Simulation summary

formula, case, method, remark, electric quadrupole coupling constant C_Q of the O-17 nucleus [MHz], EFG asymmetry parameter η
amorphous form of InGaZnO₄, "O atom (bonded to 1 In, 1 Ga and 2 Zn; 3.78 Å from the defect) at an O vacancy (charge +2; the missing O was bonded to 1 In, 1 Ga and 2 Zn; nearest metals Ga at 2.0 Å, Zn at 2.1 Å, Zn at 2.2 Å, In at 2.4 Å and Ga at 3.5 Å)", r2SCAN meta-GGA, "such values missed their lab check; a learned potential made the glass; the sign means little, as η is near 1", -2.31, 0.91